{"compound": "HfN", "space_group": "Fm-3m", "system": "W impurity, chemical-potential range limited by precipitation of the pure elements or by vacancies forming spontaneously, without other compounds as competing phases", "method": "r2SCAN meta-GGA", "remark": "this method missed its lab check", "equilibrium activation energy for diffusion by the Hf vacancy mechanism, relative to its most stable site (Hf-rich limit) [eV]": 4.96, "activation energy for Hf-vacancy-mediated diffusion at equilibrium under N-rich conditions, referenced to the most stable site [eV]": 4.07}